DFT results

Crystal & Space group & Method & Computed band gap [eV] \\
\hline
Y3GeC & Pm-3m & SCAN & 0.00 \\